Q: What does PBE give for orthorhombic Ag2IBr (Imm2, No. 44)?
A: The energy relative to the P4/nmm ordering is 0.103 meV/atom.